We ran PET-OMAD-S (machine-learned potential) on In3GaAlSb5 [Imm2] (remark: without LO-TO splitting) and found that its highest-frequency Γ mode without LO–TO splitting is 308 cm⁻¹. When V3Ru [Pm-3n] is calculated with r²SCAN (remark: without LO-TO splitting), the highest-frequency Γ mode without LO–TO splitting is 351 cm⁻¹. We ran GGA-PBEsol on Ga4Al3PAs6 [R3m] (+1.5% uniaxial strain along [0001]) (remark: without LO-TO splitting) and found that its highest-frequency Γ mode without LO–TO splitting is 401 cm⁻¹. We ran HSE03 on Mo2IrSi3 [P4/mmm] (+3% biaxial strain in (110), no Poisson relaxation) (remark: without LO-TO splitting) and found that its highest-frequency Γ mode without LO–TO splitting is 335 cm⁻¹. We ran PET-OMAD-S (machine-learned potential) on Cd4S2SeTe [R3m] (remark: without LO-TO splitting) and found that its highest-frequency Γ mode without LO–TO splitting is 287 cm⁻¹. We ran rVV10 on HfRuI6 [P-31m] (biaxially strained by +0.75% in the (0001) plane) (remark: without LO-TO splitting) and found that its highest-frequency Γ mode without LO–TO splitting is 187 cm⁻¹. When ZrIrPtZn [I-4m2] is calculated with GGA-PBEsol (remark: without LO-TO splitting), the highest-frequency Γ mode without LO–TO splitting is 229 cm⁻¹. When GaAl3As2PSb [Pm] (biaxially strained by +1% in the (001) plane) is calculated with PET-OMAD-S (machine-learned potential) (remark: without LO-TO splitting), the highest-frequency Γ mode without LO–TO splitting is 395 cm⁻¹. When GaTaO4 (gallium tantalate) [Cmmm] is calculated with PET-MAD-S 1.6 (machine-learned potential) (remark: without LO-TO splitting), the highest-frequency Γ mode without LO–TO splitting is 824 cm⁻¹. When RbScTe2 [R-3m] (uniaxially strained by -1% along [1-100]) is calculated with GGA-PBEsol (remark: without LO-TO splitting), the highest-frequency Γ mode without LO–TO splitting is 236 cm⁻¹. We ran HSE on Pb5CdSe3Te3 [P3m1] (remark: without LO-TO splitting) and found that its highest-frequency Γ mode without LO–TO splitting is 143 cm⁻¹. When γ-iron disilicide is calculated with HSEsol (remark: without LO-TO splitting), the highest-frequency Γ mode without LO–TO splitting is 335 cm⁻¹. When HfSi2C3 [P3m1] is calculated with MACE-MPA-0 (machine-learned potential) (remark: without LO-TO splitting), the highest-frequency Γ mode without LO–TO splitting is 737 cm⁻¹. We ran GGA-PBEsol on Zr2AgIn [P4/mmm] (remark: without LO-TO splitting) and found that its highest-frequency Γ mode without LO–TO splitting is 185 cm⁻¹. We ran r²SCAN on AuIn5 [P4/mmm] (remark: without LO-TO splitting) and found that its highest-frequency Γ mode without LO–TO splitting is 104 cm⁻¹. When TaNbSiGe [Pmm2] is calculated with HSE03 (remark: without LO-TO splitting), the highest-frequency Γ mode without LO–TO splitting is 372 cm⁻¹.